{"compound": "CH3CH2C* dissociation to CH3CHC* + H* on the CoSi(100) surface exposing both Co and Si", "method": "RPBE//rev-vdW-DF2", "remark": "not checked against measurements", "reaction energy relative to isolated adsorbed species, without coadsorbate interactions [eV]": 0.26}
{"compound": "bare (001) surface of C54-TiSi2", "system": "N atom (bonded to 2 C and Si, and to Ti of the surface) of intact adsorbed SiMe3(NMe2), coverage 0.64 per nm²", "method": "r²SCAN on r²SCAN+rVV10 geometries", "remark": "the thin slab distorts; the surface is metastable, as it has a lower form; a bond of the surface opens", "Bader effective charge of nitrogen in the ground state [e]": -1.47, "final-state partial charge on N from Bader analysis, including the charge of the core hole [e]": -1.31, "core-hole-induced increase in the adsorbate's Bader electron count (overestimates CT)": 0.28}
{"compound": "amorphous In-Ga-Zn oxide (In:Ga:Zn = 1:3:6)", "system": "Zn atom (bonded to 5 O; 3.62 Å from the defect) at an O vacancy holding one H (charge +1; as H on metal; the missing O was bonded to 1 In, 1 Ga and 2 Zn; nearest metals Ga at 1.9 Å, Zn at 2.0 Å, Zn at 2.4 Å, In at 2.8 Å and Zn at 3.6 Å)", "method": "LAK on r²SCAN geometries", "remark": "such values missed their lab check; a learned potential made the glass", "electric quadrupole interaction constant C_Q(⁶⁷Zn) [MHz]": 17.4}
{"compound": "GaN(0001), with three Cl for every four top Ga atoms", "system": "etch step *GaCl2 + HF(g) → *GaCl2-F + H (on 1 N) (HF splitting its H-F bond), 1.05 nm² cell", "method": "RPBE//r²SCAN+rVV10", "remark": "not checked against measurements; other bonds change too; the polar slab has an unscreened field", "ΔE of the same dissociation (separated reactants → most stable product found, not necessarily bonded as written) [eV]": 1.21}
{"compound": "amorphous SiO2 with 4.1 OH per nm²", "system": "reaction O-H* + Ru(tmm)(CO)3 → O-Ru(CO)3(tmm·H)* (Ru(tmm)(CO)3 = tricarbonyl(trimethylenemethane)ruthenium) at a full inhibitor layer of (tert-butyl)(dimethylamino)dimethylsilane (bound by SiMe2(tBu)(NMe2) + H* → SiC6H15* + C2H7N; 2.1 per nm²), less one molecule per cell,, 1.45 nm² cell, gas at 10 Pa", "method": "transition-state theory on optB88-vdW//r²SCAN+rVV10", "remark": "not checked against measurements; from a constrained structure, not a true saddle; one patch of a glass that a learned potential made; the slab has a lower form; with estimated vibrations", "Arrhenius E_a of the reaction from the adsorbed state at 250 °C [eV]": 1.08, "log10 k_fwd (k_fwd in s⁻¹, adsorbed reactant) at 250 °C": 1.5, "log10(k_rev/s⁻¹) at 250 °C": 4.3, "log10(r_fwd / s⁻¹) per site at 250 °C, reverse reaction neglected": -4.5}
{"compound": "amorphous gallium zinc oxide with an atomic Ga:Zn ratio of 1:1", "system": "O atom (bonded to 1 Ga and 3 Zn; 2.87 Å from the defect) at an O vacancy holding one H (charge -1; as H on metal; the missing O was bonded to 2 Ga and 1 Zn; nearest metals Ga at 1.9 Å, Zn at 1.9 Å, Ga at 2.4 Å, Zn at 3.2 Å and Ga at 3.3 Å)", "method": "DFT (r2SCAN)", "remark": "not checked against measurements; a learned potential made the glass; metals trap two of the electrons, and in HSE06 such forms are almost never as stable as charge +1; without the cell's charged background, about 0.2 eV higher per unit of positive charge; with the core hole its sign may differ", "O 1s XPS binding energy shift (initial-state approximation) referenced to the mean of all O sites in the defect-free film [eV]": 0.07, "O 1s BE shift (initial state only, same atom, defective minus pristine) [eV]": 0.01}
{"compound": "gaseous Ni(OMe)", "system": "name: methoxonickel", "method": "B2GP-PLYP-D3(BJ)//ωB97X-D3(BJ)", "remark": "not checked against measurements; spin-contaminated; an electronic state is unsure", "vertical ionization potential [eV]": 7.81, "adiabatic ionization potential [eV]": 7.61, "VEA [eV]": 1.12}
{"compound": "amorphous InGaZnO4", "system": "Ga atom (bonded to 4 O at 1.83 to 1.85 Å), defect-free, quenched sample 6", "method": "DFT (r2SCAN)", "remark": "such values missed their lab check; a learned potential made the glass", "⁷¹Ga quadrupole coupling constant (C_Q) [MHz]": 12.6, "electric-field-gradient (EFG) asymmetry η": 0.66}
{"compound": "CH3CCH adsorbed on the Hf/N termination of HfN(100)", "method": "detailed balance with unit sticking on r²SCAN+rVV10//rev-vdW-DF2", "remark": "the same calculation in rev-vdW-DF2 missed its lab check on binding energies; the program warned about an electronic state", "desorption rate constant at 200 °C, log10(k/s⁻¹)": -5.3, "desorption rate constant at 300 °C, log10(k/s⁻¹)": -1.5, "desorption rate constant at 400 °C, log10(k/s⁻¹)": 1.2}
{"compound": "bare Mo(110)", "system": "Cl atom (bonded to Si, and to Mo of the surface) of intact adsorbed SiH2Cl2, coverage 0.89 per nm²", "method": "PBEsol ΔSCF on r²SCAN+rVV10 geometries", "remark": "not checked against measurements; at best metastable, as a reacted form is lower", "Cl 2p3/2 binding energy shift relative to Cl bonded to Si in gas-phase SiH2Cl2 (work function of the adsorbate-free surface added) [eV]": -2.81}
{"compound": "IrAl", "space_group": "Pm-3m", "system": "randomly placed Ir atoms on Al sites, 2.8 per 100 lattice sites, or 6% of the Al sites", "method": "DFT-PBEsol", "remark": "a cell changed shape, which a film might not allow", "Fermi-level DOS per atom [states/(eV atom)]": 0.26}
{"compound": "monoclinic ZrO2", "system": "N in an interstitial position (N_i), charge +2, spin 1/2, about C1 symmetry, nucleus: N with 2 O at 1.35 to 1.36 Å and 3 Zr at 2.41 to 2.93 Å, part of the defect and with the most spin", "method": "hybrid DFT (HSE06)", "¹⁴N principal hyperfine coupling constant (smallest in magnitude) [MHz]": 1.45, "principal component of A(¹⁴N) with the second-largest magnitude [MHz]": 3.20, "largest-magnitude principal component of the nitrogen-14 hyperfine interaction [MHz]": 129, "core contribution to A_iso(¹⁴N) [MHz]": -41.7}
{"compound": "Ti in place of one Co atom 0.7 Å below the Si-terminated CoSi2(111) surface", "method": "r²SCAN+rVV10 on rescaled rev-vdW-DF2 geometries", "remark": "the same calculation in rev-vdW-DF2 missed its lab check on pure metals; the thin clean slab is slightly more stable with its upper planes slid", "E_f(Ti_Co) vs. solid Ti and FM bulk Co [eV]": 0.86}
{"compound": "Si", "space_group": "Fd-3m, No. 227", "system": "knocked-on silicon atom, bonded to 4 Si, 144-atom cell at 0 K, kicked about 3° off [-3-1-1], 57° from pointing at a bonded neighbour, on a line that passes 0.2 Å from the Si atom 4.5 Å ahead", "method": "r²SCAN molecular dynamics", "remark": "not checked against measurements; may be too low, as the damage wasn't relaxed", "minimum recoil energy to leave any persistent lattice defect [eV]": 21.6, "minimum recoil energy to create a vacancy–interstitial pair of either the recoiling atom or another atom [eV]": 21.6}
{"compound": "isolated system of one neutral calcium atom and one neutral technetium atom", "system": "lowest electronic state found, head-on collision, by centre-of-mass energy", "method": "scalar-relativistic PBE0", "remark": "not checked against measurements", "distance of closest approach at 1 eV [angstrom]": 1.852, "distance of closest approach at 3 eV [angstrom]": 1.705, "distance of closest approach at 10 eV [angstrom]": 1.498, "distance of closest approach at 30 eV [angstrom]": 1.286, "distance of closest approach at 100 eV [angstrom]": 1.026, "distance of closest approach at 300 eV [angstrom]": 0.804}
{"compound": "adsorbate-free W(110)", "system": "O atom (in CO; bonded to C) of reacted tricarbonyl(2,3-dimethylbutadiene)ruthenium (split into C8H10O2Ru (on W) and CO (on W)), coverage 0.88 per nm²", "method": "r²SCAN ΔSCF on r²SCAN+rVV10 geometries", "remark": "its lab check passed, but had no case like this; other products may be lower", "O 1s binding energy (referenced to the Fermi level, calibrated to one measured line) [eV]": 531.03}